DFT results

With HSE06, we obtain for AuAgIr2Y4C2 (space group I4/mmm) (remark: doubtful: the cell and its end members may not have kept one structure) a mixing enthalpy with respect to P4/mmm Y2IrAuC and P4/mmm Y2IrAgC of -1.050 meV/atom.